Simulation summary

monoclinic Yb2ScTaO6 in P2_1/c / DFT-r2SCAN / net magnetic moment 0.0 μB per atom
hexagonal Rh3SnBi2 in P6/mmm / r2SCAN+rVV10 / bulk modulus 131 GPa
KPtP in Pnma / DFT-PBEsol / net magnetic moment 0.0 μB per atom
cubic TaNiIn in F-43m / DFT-r2SCAN / bulk modulus 160 GPa